Computed values

[GGA-PBEsol] (110)-oriented TiAuAl surface (space group I4mm), t_film = 4.1 Å: vacuum work function = 4.49 eV
[GAM] La3IrPt2 (space group C2/m), (100) surface, 20.6 Å film: vacuum work function = 3.12 eV
[GGA-PBEsol] MgCo3Al2, (110) film, about 8 Å thick, with Tl for the outermost Al: vacuum work function = 4.08 eV
[HSE] Ti₆NiAs₂, thin film exposing the (10-10) face, thickness: approx. 12 Å, indexing: ordered cell, substitution: Hf for outermost Ti (remark: doubtful): vacuum work function = 3.58 eV
[r²SCAN] (010)-oriented Zr₂Ti₂C₃ surface (space group C2/m), t_film = 4.8 Å: vacuum work function = 3.14 eV
[GGA-PBEsol] (010)-oriented PtAu₄Ag surface (space group Cmc2₁), t_film = 14.8 Å (remark: doubtful: this method may have relaxed the cell to another structure than the given one): vacuum work function = 5.09 eV
[HSE] (110)-oriented MgScZr₂ surface (space group Pmm2), t_film = 5.1 Å: vacuum work function = 3.62 eV
[optPBE-vdW] Nb4CrN5 (space group I4/m), (001) surface, 8.6 Å film: vacuum work function = 3.37 eV